DFT results

According to B1WC, LiNbO3-type PbZnO3 has a calculated widest gap in the density of states around EF of 1.002 eV and a calculated HOMO-LUMO gap of 1.002 eV.